[r2SCAN+rVV10] WF6 adsorbed on OH-terminated amorphous HfO2 (6.7 OH nm⁻²), adsorbed as the whole molecule, 0.84 per square nanometre (remark: partly dissociated, with a bond stretched by over 18%; one small patch, and a learned potential made the glass; a bond of the surface opens): d_min(F_ads-Hf_surf) = 2.13 Å, d_min(W_ads-O_surf) = 1.76 Å, shortest H···F hydrogen-bond distance (surface O-H donor) = 1.58 Å, largest change in d(W–F) from the free to the adsorbed molecule = 0.342 Å